Simulation summary

crystal; symmetry; functional; r2SCAN gap with the coupling [eV]; measured
Cs2Pb2ICl5; Amm2; r²SCAN+SOC; 1.30; -
NaV2AsO8; C2/m; r²SCAN+SOC; 2.78; -
CaZrCl6; P-31c; r²SCAN+SOC; 3.93; -
LiAgS; Fddd; r²SCAN+SOC; 1.69; -
CdAs2; Pna21; r²SCAN+SOC; 1.26; CdAs2 (I4122): band gap 1.0 eV (approximate value, crystalline)
Sr5Si2N6; C2/c; r²SCAN+SOC; 1.84; -
Na4SiSe4; Pnma; r²SCAN+SOC; 2.85; -
Tl4InSbCl12; P4/mmm; r²SCAN+SOC; 1.70; -
MgZnTe2; Pmn21; r²SCAN+SOC; 2.08; -
langasite-type Ba3Ga3TaSi2O14; -; r²SCAN+SOC; 4.50; -
AuTeCl7; P-1; r²SCAN+SOC; 1.67; -
AgPH2S4; P1; r²SCAN+SOC; 2.73; -
La4Al2O9; P21/c; r²SCAN+SOC; 4.88; -
C18H16FNO; P21; r²SCAN+SOC; 3.31; -
Ba2GeO4; P21/c; r²SCAN+SOC; 4.14; -
CeS3; Cmcm; r²SCAN+SOC; 0.53; -
Li8OBr3Cl3; R-3m; r²SCAN+SOC; 4.76; -
La2Cu2O2TeS; P4mm; r²SCAN+SOC; 1.47; -
C5H6N2OSe; P21/c; r²SCAN+SOC; 2.53; -
BaMoTeO5F2; P21/c; r²SCAN+SOC; 3.02; -
C12H11Br2HgN3O2; P-1; r²SCAN+SOC; 1.96; -
CsYGeS4; P21/m; r²SCAN+SOC; 2.55; -
BaYAuTe2S; Cmcm; r²SCAN+SOC; 0.90; -
Na4Y3BiS8; R-3m; r²SCAN+SOC; 2.46; -